We ran r2SCAN+rVV10 with HSE06 band edges on Cu vacancy in Cu2MgSiTe3S in Cm (in the growth that favours it most) and found that its ΔE_f(q = 0) with the Fermi energy at the VBM is 0.64 eV and its ΔE_f(q = -1) with the Fermi energy at the VBM is 0.70 eV.
We ran r2SCAN meta-GGA on a (101)-oriented Fe4Pt surface in I4/m (terminated by Fe over Fe and Pt) and found that its site-projected magnetic moment of the outermost Fe atoms is 3.19 Bohr magnetons and its site-projected magnetic moment of the outermost Pt atoms is 0.44 Bohr magnetons.